DFT results

C at an interstitial site near the interface between (1-100)-oriented 4H-SiC and its SiO$_2$ overlayer, 0.6 Å past interface 2 into the amorphous SiO$_2$, for q = +2 bound to 1 O + 1 Si, for q = -2 bound to 3 Si by TASK (remark: one site in one model; one charge is only metastable; includes a wider rearrangement of the stack; its rebonding leaves an atom further out short of a bond; the defect moves or rebonds away from this site; the same calculation in HSE06 missed its lab check) => Fermi level above the 4H-SiC VBM at which charge states -1 and -2 have equal formation energy 3.02 eV